According to r2SCAN+rVV10, a surface Si atom (bonded to 3 Co and Si, and to C of the adsorbate; level with the adsorbate-free surface's top heavy atom; one of 2 alike) beside intact adsorbed C2H2 on adsorbate-free CoSi2(111) cut to expose an intact Si-Co-Si sandwich layer (at a coverage of 0.91/nm²) has a minimum Si–Co bond length of 2.25 Å, a maximum Si–Co bond length of 2.35 Å, a silicon–silicon bond length of 2.57 Å and a Si–C bond length to the adsorbate of 1.87 Å.